DFT results

Q: What does RPBE//r2SCAN+rVV10 give for the reaction HBr(g) → HBr(surface, split or whole) on initially bare MgO(100), after adsorbing 8.5 HBr per nm² (1.41 nm² cell) (remark: not checked against measurements; a rebuilt layer, which a real surface needn't reach)?
A: The mean reaction energy (from zero up to this coverage) is -0.83 eV and the mean reaction energy (from 5.7 per nm² up to this coverage) is -1.05 eV.

Q: What does RPBE//r2SCAN+rVV10 give for the reaction O(surface) + F2(g) → 2 F(surface) + 1/2 O2(g) on initially bare wurtzite ZnO(10-10), after replacing 1.5 O per nm² by 2 F each (1.34 nm² cell) (remark: not checked against measurements)?
A: The mean reaction energy (from zero up to this coverage) is -4.46 eV.

Task: estimate the RPBE//r2SCAN+rVV10 result for the reaction HCl(g) → HCl(surface, split or whole) on α-Al2O3(0001) bearing 15.3 bridging OH groups per nm², after uptake of 2.9 HCl per nm² (in-plane supercell area: 1.37 nm2) (remark: not checked against measurements).
Answer: mean reaction energy (from zero up to this coverage) -0.31 eV and mean reaction energy (from 1.5 per nm² up to this coverage) -0.20 eV

Q: What does HSE06//r2SCAN+rVV10 give for the reaction O(surface) + 2 HCl(g) → 2 Cl(surface) + H2O(g) on initially clean amorphous HfO2 with 5.0 O atoms per nm² each replaced by 2 Cl (in-plane supercell area: 1.20 nm2) (remark: not checked against measurements; a rebuilt layer, which a real surface needn't reach; one patch of a glass that a learned potential made)?
A: The mean reaction energy (from zero up to this coverage) is -1.15 eV and the mean reaction energy (from 2.5 per nm² up to this coverage) is -0.49 eV.

Task: estimate the RPBE//r2SCAN+rVV10 result for the reaction 1/2 Br2(g) → Br(surface) on bare TiN(100) following bromine adsorption, 2.8 × 10¹⁴ cm⁻² Br added (in-plane supercell area: 0.71 nm2) (remark: not checked against measurements).
Answer: mean reaction energy (from zero up to this coverage) -1.78 eV and mean reaction energy (from 1.4 per nm² up to this coverage) -1.64 eV

Q: What does rev-vdW-DF2//r2SCAN+rVV10 give for the reaction HCl(g) → HCl(surface, split or whole) on rearranged configuration of a-SiO2 with free surface OH after HCl adsorption at 2.8 molecules/nm² (in-plane supercell area: 1.45 nm2) (remark: not checked against measurements; a rebuilt layer, which a real surface needn't reach; its edge-sharing tetrahedra may be unusually reactive; one patch of a glass that a learned potential made)?
A: The mean reaction energy (from zero up to this coverage) is -0.99 eV and the mean reaction energy (from 1.4 per nm² up to this coverage) is -0.69 eV.

Task: estimate the r2SCAN+rVV10 result for the reaction H(g) → H(surface) on 4H-SiC(0001), with one H on each top Si atom, after adsorbing 8.1 H per nm² (in-plane supercell area: 0.98 nm2) (remark: this method missed its lab check on metals; a rebuilt layer, which a real surface needn't reach; on the hexagonally stacked one of this polytype's two terraces).
Answer: mean reaction energy (from zero up to this coverage) -2.18 eV

Task: estimate the rev-vdW-DF2//r2SCAN+rVV10 result for the reaction S(g) → S(surface) on clean Cu(110) surface after uptake of 5.6 S atoms/nm² (in-plane supercell area: 0.72 nm2) (remark: r2SCAN+rVV10 missed its lab check).
Answer: mean reaction energy (from zero up to this coverage) -4.86 eV

Task: estimate the r2SCAN+rVV10 result for the reaction Br(g) → Br(surface) on clean Ru(0001) surface after uptake of 4.0 Br atoms/nm² (in-plane supercell area: 0.76 nm2) (remark: this method missed its lab check).
Answer: mean reaction energy (from zero up to this coverage) -3.94 eV

Task: estimate the rev-vdW-DF2//r2SCAN+rVV10 result for the reaction O(surface) + Br2(g) → 2 Br(surface) + 1/2 O2(g) on initially bare rutile-phase TiO2(110) with O replaced by Br (2 Br per O) at an areal density of 5.2 O nm⁻² (in-plane supercell area: 1.15 nm2) (remark: not checked against measurements; a rebuilt layer, which a real surface needn't reach; sensitive to the slab's thickness).
Answer: mean reaction energy (from zero up to this coverage) 1.12 eV

Task: estimate the rev-vdW-DF2//r2SCAN+rVV10 result for the reaction HCl(g) → Cl(surface) + 1/2 H2(g) on initially bare Pd(110), after adsorbing 14.0 Cl per nm² (0.86 nm² cell) (remark: r2SCAN+rVV10 missed its lab check; a rebuilt layer, which a real surface needn't reach; its electronic state is in doubt; r2SCAN+rVV10's magnetism here may be an artefact).
Answer: mean reaction energy (from zero up to this coverage) -0.44 eV

Task: estimate the RPBE//r2SCAN+rVV10 result for the reaction 1/2 Cl2(g) → Cl(surface) on bare RuAl(110) following chlorine adsorption, 8.0 × 10¹⁴ cm⁻² Cl added (in-plane supercell area: 1.00 nm2) (remark: r2SCAN+rVV10 missed its lab check; r2SCAN+rVV10's magnetism here may be an artefact).
Answer: mean reaction energy (from zero up to this coverage) -1.70 eV and mean reaction energy (from 4.0 per nm² up to this coverage) -1.59 eV

Task: estimate the rev-vdW-DF2//r2SCAN+rVV10 result for the reaction H(g) → H(surface) on H-passivated Si(110) slab, one H per top Si atom, with 3.2 H per square nanometre adsorbed on it (in-plane supercell area: 1.25 nm2) (remark: r2SCAN+rVV10 missed its lab check on metals; a rebuilt layer, which a real surface needn't reach).
Answer: mean reaction energy (from zero up to this coverage) -2.33 eV

Q: What does rev-vdW-DF2//r2SCAN+rVV10 give for the reaction 1/2 I2(g) → I(surface) on clean Al(111) surface after uptake of 7.3 I atoms/nm² (in-plane supercell area: 0.83 nm2) (remark: r2SCAN+rVV10 missed its lab check; a rebuilt layer, which a real surface needn't reach)?
A: The mean reaction energy (from zero up to this coverage) is -1.32 eV and the mean reaction energy (from 4.8 per nm² up to this coverage) is -1.18 eV.

Q: What does RPBE//r2SCAN+rVV10 give for the reaction 1/2 F2(g) → F(surface) on diamond(100)(2×1) + 7.9 F/nm², adsorbed on the bare symmetric-dimer surface (in-plane supercell area: 1.01 nm2) (remark: r2SCAN+rVV10 missed its lab check on metals; r2SCAN+rVV10's magnetism here may be an artefact)?
A: The mean reaction energy (from zero up to this coverage) is -3.48 eV and the mean reaction energy (from 4.0 per nm² up to this coverage) is -3.47 eV.

Q: What does r2SCAN+rVV10 give for the reaction Cl(g) → Cl(surface) on clean Pt(111) surface after uptake of 1.2 Cl atoms/nm² (in-plane supercell area: 0.80 nm2) (remark: this method missed its lab check; r2SCAN+rVV10's magnetism here may be an artefact)?
A: The mean reaction energy (from zero up to this coverage) is -2.99 eV.

Q: What does r2SCAN+rVV10 give for the reaction 1/2 F2(g) → F(surface) on bare InP(110) following fluorine adsorption, 10.9 × 10¹⁴ cm⁻² F added (in-plane supercell area: 1.47 nm2) (remark: this method missed its lab check on metals; a rebuilt layer, which a real surface needn't reach)?
A: The mean reaction energy (from zero up to this coverage) is -3.55 eV and the mean reaction energy (from 8.2 per nm² up to this coverage) is -3.66 eV.

Task: estimate the rev-vdW-DF2//r2SCAN+rVV10 result for the reaction H(g) → H(surface) on clean Ni(110) surface after uptake of 8.8 H atoms/nm² (in-plane supercell area: 0.68 nm2) (remark: r2SCAN+rVV10 missed its lab check; its electronic state is in doubt).
Answer: mean reaction energy (from zero up to this coverage) -2.85 eV

Q: What does r2SCAN+rVV10 give for the reaction HCl(g) → HCl(surface, split or whole) on hydroxylated β-Ga2O3(010) (5.8 terminal and 5.8 bridging OH/nm²) after adsorption of 5.8 HCl/nm² (in-plane supercell area: 1.37 nm2) (remark: not checked against measurements; a rebuilt layer, which a real surface needn't reach)?
A: The mean reaction energy (from zero up to this coverage) is -1.24 eV and the mean reaction energy (from 4.4 per nm² up to this coverage) is -1.09 eV.

Task: estimate the (RPA+rSE)@PBEsol//r2SCAN+rVV10 result for the reaction HCl(g) → HCl(surface, split or whole) on initially clean beta-Si3N4(10-10) after adsorption of 6.8 × 10¹⁴ HCl molecules/cm² (in-plane supercell area: 1.32 nm2) (remark: not checked against measurements; a rebuilt layer, which a real surface needn't reach).
Answer: mean reaction energy (from zero up to this coverage) -2.61 eV

Q: What does rev-vdW-DF2//r2SCAN+rVV10 give for the reaction HCl(g) → Cl(surface) + 1/2 H2(g) on Ir(111), with a quarter layer of O in fcc hollows (2×2), after adsorbing 3.9 Cl per nm² (in-plane supercell area: 1.02 nm2) (remark: r2SCAN+rVV10 missed its lab check)?
A: The mean reaction energy (from zero up to this coverage) is -0.65 eV.

Q: What does HSE06//r2SCAN+rVV10 give for the reaction HBr(g) → Br(surface) + 1/2 H2(g) on Br-covered Ge(100) at 12.5 Br atoms/nm², starting from the clean p(2×2) buckled-dimer surface (in-plane supercell area: 1.28 nm2) (remark: r2SCAN+rVV10 missed its lab check on metals; a rebuilt layer, which a real surface needn't reach)?
A: The mean reaction energy (from zero up to this coverage) is -0.69 eV.

Task: estimate the rev-vdW-DF2//r2SCAN+rVV10 result for the reaction O(surface) + F2(g) → 2 F(surface) + 1/2 O2(g) on initially bare monoclinic ZrO2(-111), after replacing 6.8 O per nm² by 2 F each (1.33 nm² cell) (remark: not checked against measurements).
Answer: mean reaction energy (from zero up to this coverage) -4.66 eV

Task: estimate the rev-vdW-DF2//r2SCAN+rVV10 result for the reaction H(surface) + HF(g) → F(surface) + H2(g) on Si0.5Ge0.5(100)-(2×1), with one H on each dimer atom, after replacing 4.9 H per nm² by F (1.23 nm² cell) (remark: r2SCAN+rVV10 missed its lab check on metals; a rebuilt layer, which a real surface needn't reach; one random arrangement of the alloy).
Answer: mean reaction energy (from zero up to this coverage) -0.90 eV and mean reaction energy (from 3.3 per nm² up to this coverage) -0.70 eV